First-principles data

compound	space group	method	λ⟨ω²⟩ [meV²]	logarithmic moment ω_log of the Eliashberg spectral function at the r2SCAN level, after any spin-orbit correction [meV]
Sc3Ir2In3	P-62m	Eliashberg theory (on r2SCAN's linear response, with PBEsol's spin-orbit correction)	157	14.6
Ni3Si	Pm-3m	DFT-r2SCAN	77.6	18.9